compound  system  theory  remark  +2/+1 trap level above the Al$_{0.25}$Ga$_{0.75}$N valence band edge [eV]
Ga vacancy near the interface of SiO$_2$ on the polar faces of Al$_{0.25}$Ga$_{0.75}$N  1.2 Å into the Al0.25Ga0.75N from interface 2, the N face, (000-1), of Al0.25Ga0.75N against SiO2, at a site bonded to 4 N  TASK  one site in one model; includes a wider rearrangement of the stack; not converged with the cell's size; the same calculation in HSE06 missed its lab check  1.73